DFT results

| crystal | symmetry | theory | remark | E_form [eV atom⁻¹] |
|---|---|---|---|---|
| Sc2CdO4 | No. 111 | HSE06 | - | -2.69 |
| PbCdCu2S4 | No. 121 | HSE06 | - | -0.41 |
| Zn3HgMg2Te6 | No. 156 | MS0 | doubtful: it includes the strain energy of another functional's geometry | -0.57 |
| YLiSSe | No. 160 | LDA | - | -1.88 |
| LuSc3O6 | R3 | WC | doubtful: it includes the strain energy of another functional's geometry | -3.60 |
| ZrLiCsBr4Cl2 | No. 5 | SG4 | doubtful: it includes the strain energy of another functional's geometry | -1.70 |
| AlGa3P3Sb | No. 38 | SCAN | doubtful: it includes the strain energy of another functional's geometry | -0.39 |
| Ti6Si2C | P4/mmm | PET-MAD-S 1.6 (machine-learned potential) | - | -0.65 |
| Mn2N | No. 58 | BLYP | doubtful: it includes the strain energy of another functional's geometry | -0.24 |
| Cr5V3 | No. 123 | AM05 | - | -0.08 |
| chalcopyrite In0.5Ga0.5As | - | SCAN+rVV10 | - | -0.32 |
| IrZn2Mg | No. 225 | AM05+SOC | - | -0.23 |